LaPdAuIn2 intermetallic (space group P4/nmm, #129) by r2SCAN meta-GGA => dNN(Pd–In) 2.64 Å, dNN(Au–In) 2.67 Å, dNN(La–Pd) 3.51 Å
TaNb14Rh intermetallic (space group P4/mmm, #123) by r2SCAN meta-GGA => ε2^inter(0.5 eV) 75, ε2^inter(0.75 eV) 42, ε2^inter(1 eV) 27, ε2^inter(1.25 eV) 29, ε2^inter(1.5 eV) 31, ε2^inter(2 eV) 26
PuCoC2 (plutonium cobalt carbide) (space group Amm2, #38) by r2SCAN meta-GGA => occupation n_6d per Pu atom 2.2, occupied Pu 6d band centre relative to EF -4.18 eV, occupation n_5f per Pu atom 5.3, occupied Pu 5f band centre relative to EF -1.05 eV, occupation n_3d per Co atom 7.7, occupied Co 3d band centre relative to EF -1.96 eV
KCdPuTe3 (potassium cadmium plutonium telluride) (space group Cmcm, #63) by r2SCAN+rVV10 => CBM effective mass 4.50 m_e
TeS2 (tellurium disulfide) (space group C2, #5) by r2SCAN+rVV10 => average net Bader charge per Te atom 0.60 e, average net Bader charge per S atom -0.30 e
Ti3MnAl2 intermetallic (space group Cmmm, #65) by r2SCAN meta-GGA => cell volume per atom 15.0 Å³/atom
C11H15BO3 (space group P-1, #2) by r2SCAN+rVV10 => ΔHf -0.37 eV per atom
Mg7Ag2In intermetallic (space group P3m1, #156) by r2SCAN meta-GGA => unscreened plasma frequency 5.74 eV, RMS Fermi velocity 8.66 ×10⁵ m/s, figure of merit ρ0λ 13.8 ×10⁻¹⁶ Ω m², minimum plasma energy ħω_p 4.93 eV, largest principal value of ωp 6.11 eV, ρλ product along the best axis 12.5 ×10⁻¹⁶ Ω m²
Ba2Sn3Ge2 (barium tin germanide) (space group C2/m, #12) by r2SCAN meta-GGA => shear modulus μ 20.2 GPa, modulus of elasticity 51.2 GPa, Poisson's ratio 0.27, crystallographic density Dx 5.83 g cm⁻³, K 35.8 GPa, AU 0.87
Li2CaUF8 (space group I-4) by HSE06 hybrid DFT => maximum magnitude of the atomic-sphere moment μ(U) 1.70 Bohr magnetons
Rb3SbH2 (space group P-1, #2) by r2SCAN+rVV10 => computed SOC-corrected minimum direct gap 1.84 eV
monoclinic strontium carbide by r2SCAN shifted to the HSE06 gap => direct-transition absorption onset at α = 1 × 10⁴ cm⁻¹ 4.18 eV, computed onset–gap separation (E_onset − E_gap) 0.71 eV, direct-transition absorption onset at α = 10 × 10⁴ cm⁻¹ 4.87 eV, direct contribution to the absorption coefficient at 589 nm 0.00 per μm, η_max of an ideal 0.5 μm thick solar cell (direct transitions only) 0.0 %